Sr₂SbBr [I4₁/amd] was studied in DFT (LDA), where its Debye temperature (elastic) equals 210.2 K.

Within DFT (PBEsol), the point defect S_As (site 2 of 2) in ordered AlAs₀.₈Sb₀.₂ [Cm] (1 in 12) is found to have a ΔE_sub of 0.12 eV.

Within hybrid DFT (HSE06), a (100) film of Au₇Pd₅ (about 13 Å thick ({10-12} on the underlying hexagonal axes)) is found to have an E_vac − EF of 5.19 eV.

Within DFT (PBEsol), a sheet of PtNbSeSTe₂ is found to have a calculated E_gap of 0.00 eV.

Within hybrid DFT (HSE06), a (101)-oriented surface of indium bismuthide (InBi) [P4/nmm] (3.5 Å film) (remark: doubtful: it includes the strain energy of another functional's geometry) is found to have a surface energy γ of 0.36 J/m2.

Hf3TiN4 [P4/mmm] was studied in HSEsol, where its density of states N(E) averaged over approximately EF ± 0.4 eV equals 0.295 states/eV per atom.

The (100) surface of La2Sc2Ge2N [I4/mmm] (10.9 Å film) was studied in DFT (r2SCAN), where its mean nearest-neighbour distance equals 2.522 angstrom, its slab thickness between the outermost nuclei equals 8.895 angstrom and its separation of the closest pair of atoms equals 2.176 angstrom.

Within DD-RSH-CAM, the point defect Bi_Si in Ti₃SiO₈ [P2/m] (1 in 4) (remark: doubtful) is found to have a calculated largest Eg near the Fermi energy of 1.638 eV.

Within DFT (r2SCAN), the point defect Hᵢ (q = 0) in RhKRb₂Cl₆ [P3̄m1] (30-atom cell, from the pure elements) is found to have an E_form of 1.14 eV.

Within hybrid DFT (HSE06), AlPtMo₆ [P4̄m2] is found to have a density of states N(E) averaged over approximately EF ± 0.4 eV of 0.589 states/eV per atom.

The point defect Ag_Ti in GdFeO3-type lanthanum titanium trioxide (1 in 8) was studied in DFT (PBEsol), where its ΔE_sub equals 4.73 eV.

Within hybrid DFT (HSE06), ZnCd₂Se₃ [P3m1] is found to have a V/N of 27.0 Å3/atom.

The point defect Cd_Al (next to 3 Ag and 9 Al) in AlAg [R3̄m] (1 in 16) was studied in DFT (r2SCAN), where its density of states N(E) averaged over approximately EF ± 0.4 eV equals 0.275 states/eV per atom.

Within HSE12s, a (001)-oriented surface of SnSrRb₂Te₄ [I4̄2m] (11.9 Å film) is found to have a calculated direct gap Eg,dir of 1.689 eV.

The (001) surface of NbMoSi [Pnma] (16.1 Å film) was studied in WC, where its E_vac − EF equals 4.51 eV.

Within DFT (PBEsol), the point defect Pb_Sn in SnZn₂Ru₄Ge [P4/mmm] (1 in 4) is found to have a density of states N(E) averaged over approximately EF ± 0.4 eV of 0.922 states/eV per atom.

B2 RuTi [Pm3̄m] was studied in BEEF-vdW, where its density of states N(E) averaged over approximately EF ± 0.4 eV equals 0.317 states/eV per atom.

Within optPBE-vdW, the (110) surface of AuZnGe [F-43m] (6.4 Å film) (remark: doubtful: it includes the strain energy of another functional's geometry) is found to have a surface energy γ of 0.76 J/m2.

Within hybrid DFT (HSE06), a (010)-oriented surface of Sn₂Ir₂Ba [Fddd] (8.6 Å film) (remark: doubtful: it includes the strain energy of another functional's geometry) is found to have a surface energy γ of 1.05 J/m2.

The point defect Y_Ba in AuBaSb [P6₃/mmc] (1 in 8) was studied in BEEF-vdW (remark: doubtful), where its net spin magnetic moment per cell equals 0.392 μB and its largest on-site spin moment equals 0.092 μB.

A (101̄0)-oriented surface of NiCsI₃ [P6₃/mmc] (6.8 Å film) was studied in hybrid DFT (HSE06) (remark: not the ground state), where its E_vac − E_CBM equals 2.95 eV.

Within DFT (PBEsol), Hg substituting for Ag in AgNO3 [R-3c] (1 in 6) (remark: doubtful: the moment doesn't fit the electron count, so bands are partly filled on this k-mesh) is found to have a net spin magnetic moment per cell of 0.895 μB and a largest on-site spin moment of 0.250 μB.

The point defect Au_Pd (site 1 of 3) in CuPd₃Ba₄ [Pmm2] (1 in 12) was studied in hybrid DFT (HSE06), where its density of states N(E) averaged over approximately EF ± 0.4 eV equals 0.435 states/eV per atom.

Within DFT (r2SCAN), the point defect Ag_In in InZnLa [P6₃mc] (1 in 8) is found to have a ΔE_sub of 1.16 eV.

Within r²SCAN+D3(BJ), Ti₂HfSe₆ [P3̄1m] is found to have a unit cell dimension a of 6.261 angstrom, a c-axis lattice parameter of 6.097 angstrom, a crystallographic density Dx of 6.001 g/cm^3, a mean nearest-neighbour distance of 2.572 angstrom and an average interlayer spacing of 6.097 angstrom.

A (110)-oriented surface of CuAg₉ [Pmmm] (4.6 Å film) was studied in DFT (PBEsol) (remark: doubtful), where its E_vac − EF equals 4.73 eV.

Within HISS, the (010) surface of BiSb3Te6 [P21/m] (8.5 Å film) is found to have an ionization potential (IP) of 5.30 eV.

Within DFT (PBEsol), a (101)-oriented surface of AlGaSrSe₄ [P4/nbm] (4.8 Å film) is found to have a surface energy γ of 0.32 J/m2.

Within DFT (r2SCAN), B substituting for Al in WAlO4 [C2/m] (1 in 8) is found to have a unit cell dimension a of 9.171 angstrom, a unit cell dimension b of 5.673 angstrom, a c-axis lattice parameter of 4.621 angstrom, an average nearest-neighbor distance at the 6-coordinate dopant site of 2.043 angstrom and a relative variation of the volume per atom of 1.128 %.

The point defect Si_Ge (next to 5 Ge, 1 Ta and 4 Ti) in TaTi₂Ge₆ [C222] (1 in 24) was studied in optB88-vdW, where its density of states N(E) averaged over approximately EF ± 0.4 eV equals 0.359 states/eV per atom.

Within hybrid DFT (HSE06), a (110)-oriented surface of Ir₅Ti₄Sc [P4/mmm] (4.2 Å film) is found to have a density of states N(E) averaged over approximately EF ± 0.2 eV of 0.561 states/eV per atom.

The (100) surface of Sr3InAlSi2 [Imm2] (8.5 Å film) was studied in HSE12 (remark: doubtful: it includes the strain energy of another functional's geometry), where its surface energy γ equals 0.91 J/m2.